Simulation summary

Within HSE, Cr2SrKRbO8 (No. 160) (remark: doubtful: the cell and its end members may not have kept one structure) is found to have a mixing enthalpy with respect to R-3m K2SrCr2O8 and R-3m Rb2SrCr2O8 of 2.399 meV/atom.
Within GGA-PBEsol, the (10-10) surface of Ba2Au6Ge3 (P-62m) (13.6 Å film) is found to have a surface energy per unit area of 0.57 J/m².
Within PET-OMat-S (machine-learned potential), Zn2AgPd8 (No. 71) is found to have an incompressibility of 135 GPa.
Within r²SCAN, a neutral Ge vacancy in Hf4GeSi (I422) (24-atom cell) is found to have an average DOS within approximately ±0.4 eV of the Fermi level of 0.479 states/eV per atom.
Within r²SCAN, a slab cut parallel to the (11-20) plane of InScS2 (~7 Å thick, indexed on the ordered crystal's axes, outermost S replaced by Te) is found to have a VBM depth below vacuum of 4.84 eV.
The (0 1 0) facet of Zr5C4N (No. 71) (film thickness 4.6 Å) was studied in HSE (remark: doubtful: it includes the strain energy of another functional's geometry), where its surface energy per unit area equals 1.80 J/m².
Pb2Sn2Au2Sr3 (No. 8) was studied in GGA-PBEsol, where its polycrystalline longitudinal elastic wave velocity vl equals 2.974 km/s, its vt (polycrystal) equals 1.602 km/s and its elastic-constant Debye temperature TD equals 173.9 K.
Within GGA-PBEsol, the (100) surface of Hf3NbCN2 (Imm2) (11.1 Å film) is found to have an average DOS within approximately ±0.2 eV of the Fermi level of 0.492 states/eV per atom.
Within r²SCAN+SOC, the (1 1 0) facet of ZnIr2Sc3 (No. 123) (film thickness 4.5 Å) (remark: doubtful) is found to have an average DOS within approximately ±0.2 eV of the Fermi level of 0.447 states/eV per atom.
Within MVS, In2Ir3Zr2 (No. 166) is found to have an average DOS within approximately ±0.4 eV of the Fermi level of 0.278 states/eV per atom.
Within r²SCAN, silicon diphosphate (No. 14) is found to have a unit-cell edge length a of 4.307 angstrom, a b lattice parameter of 7.156 angstrom and a c lattice constant of 6.295 angstrom.
Ir substituting for Si in diamond cubic Si (Fd-3m) (1 in 54) was studied in B1WC, where its max. atomic spin moment ms equals 0.011 μ_B.